Simulation summary

ordered MgIn0.75Ga0.25 [No. 123] | PET-OMAD-S (machine-learned potential) | formation energy -0.13 eV per atom
AgCaSr [No. 107] | HSE06 (remark: doubtful: it includes the strain energy of another functional's geometry) | formation energy -0.15 eV per atom
NTiZr [No. 12] | PBEsol | formation energy -1.35 eV per atom
LaLi2O4Sb [No. 74] | r2SCAN | formation energy -2.29 eV per atom
Fe4NiPt5Cu2 [I4/mmm] | GAM (remark: doubtful: it includes the strain energy of another functional's geometry) | formation energy -0.15 eV per atom
Cd2Ho [No. 191] | SevenNet-l3i5 (machine-learned potential) | formation energy -0.31 eV per atom
Cd2HgZn2Se5 [R3m] | r²SCAN+D4 (remark: doubtful: it includes the strain energy of another functional's geometry) | formation energy -0.65 eV per atom
ordered PdSe1.25S0.75 [No. 146] | r2SCAN | formation energy -0.27 eV per atom
CGe2Si2Sn [No. 8] | N12 (remark: doubtful: it includes the strain energy of another functional's geometry) | formation energy 0.38 eV per atom
ordered Sn0.4Ge0.6S0.4Se0.6 [No. 8] | PBEsol | formation energy -0.33 eV per atom
AgHg2InS2Se2 [No. 42] | PET-MAD-S 1.6 (machine-learned potential) | formation energy -0.40 eV per atom
AgMgSr2 [No. 123] | mBEEF (remark: doubtful: it includes the strain energy of another functional's geometry) | formation energy -0.15 eV per atom
Ca5SSe3SrTe2 [No. 8] | SG4 | formation energy -1.83 eV per atom
PtS8Sn3 [No. 166], freestanding sheet, 1-layer slab | MACE-MPA-0+D3(BJ) (machine-learned potential) | formation energy -0.43 eV per atom
Pt3Ni4Al7 [P4/mmm] | r²SCAN+rVV10 | formation energy -0.79 eV per atom
strontium pyroniobate [No. 36] | LDA (remark: doubtful: it includes the strain energy of another functional's geometry) | formation energy -3.41 eV per atom
FeCo4Al3 [P4/mmm] | r2SCAN | formation energy -0.46 eV per atom
CuAs2Se [P3m1] | rVV10 | formation energy -0.04 eV per atom
CdPdY [No. 189] | PBEsol | formation energy -0.71 eV per atom
CuGa2Te4 [No. 121] | HSE06 (remark: doubtful: it includes the strain energy of another functional's geometry) | formation energy -0.32 eV per atom
FeCu2Al4 [I4/mmm] | MACE-MPA-0 (machine-learned potential) | formation energy -0.27 eV per atom
BaLa5Sb6 [No. 12] | BEEF-vdW (remark: doubtful: it includes the strain energy of another functional's geometry) | formation energy -1.17 eV per atom
SnGeS2Se2 [P222] | PET-MAD-S 1.6+D3(BJ) (machine-learned potential) (remark: doubtful: it relaxed to a cell whose proportions differ from the given one's by over 8%) | formation energy -0.35 eV per atom
SnV8 [No. 139] | LDA (remark: doubtful: it includes the strain energy of another functional's geometry) | formation energy 0.00 eV per atom